| Crystal | Space group | Theory | Result |
|---|---|---|---|
| GaBNAs | #187 | r2SCAN+D3(BJ) | volume 16.0 Å^3/atom |
| Sc2ZrN2 | R-3m | PET-MAD-S 1.6 (machine-learned potential) | VRH shear modulus G 68.87 GPa; Young's modulus (Voigt–Reuss–Hill average) 173.6 GPa; elastic tensor component C$_{11}$ 283.1 GPa; elastic tensor component C$_{12}$ 67.59 GPa; elastic tensor component C$_{13}$ 41.72 GPa; elastic tensor component C$_{33}$ 228.2 GPa |